Formula & System & Functional & Remark & Isotropic ¹¹⁵In hyperfine coupling [MHz] & Principal ¹¹⁵In hyperfine value (smallest in size) [MHz] & Principal ¹¹⁵In hyperfine value (middle in size) [MHz] & Principal ¹¹⁵In hyperfine value (largest in size) [MHz] \\
\hline
low-density non-crystalline InGaZnO4 (mass density 5.53 g/cm³) & In atom (neighbours O at 2.08, 2.16, 2.21, 2.25, 2.25 and 2.35 Å; nearest metal Ga at 3.09 Å; 4.0 Å from the defect) at an O vacancy with one H 2.1 Å away (charge 0; as H on metal; the missing O was bonded to 2 In and 1 Zn; the metals nearest to the vacant site are In at 2.1 Å, In at 2.1 Å, Zn at 2.4 Å, Zn at 3.6 Å and Zn at 3.6 Å) & r2SCAN & not checked against measurements; a learned potential made the glass; the structure isn't a minimum in HSE06; it may ionize in a larger cell; this method's Ga and In couplings were 30 to 70% too small in two measured radicals; the isotropic part lacks core polarization; this form is never the stable one in HSE06 & 73.0 & 72.7 & 73.0 & 73.2 \\